Crystal & System & Theory & Remark & Result \\
\hline
dissociation of adsorbed IrHCl₂ into adsorbed IrCl₂ and H on Ir(111) & - & harmonic transition-state theory on RPBE//rev-vdW-DF2 & - & log10 kf(200 °C) in s⁻¹ 9.4; log10 kf(300 °C) in s⁻¹ 10.1; log10 kf(400 °C) in s⁻¹ 10.6 \\
a 4-atom Ir cluster on monolayer WS2 & unreacted with the surface & r2SCAN+rVV10 & this method missed its lab check & energy of the heaped or upright form less the flat-lying form -0.53 eV \\
a-SiO₂ with a surface OH coverage of 4.1 per nm² & Mo(CO)6 adsorbed on a full inhibitor layer of methanesulfonic acid (bound by MeSO3H + OH* → CH3SO3* + H2O; 3.4 per nm²), less one molecule per cell,, in-plane cell area 1.45 nm² & optB88-vdW//r2SCAN+rVV10 & not checked against measurements; one patch of a glass that a learned potential made; the slab has a lower form & molecular adsorption energy, E(surface + molecule) − E(surface) − E(molecule) -1.11 eV \\
Ta-decorated Σ9 (221)[11̄0] symmetric tilt grain boundary in fcc Cu & 1.3 solute atoms/nm² & PBEsol & the same calculation in r2SCAN missed its lab check & minimum segregation energy over all sites, relative to the most stable bulk Cu site (negative if bound) -0.32 eV \\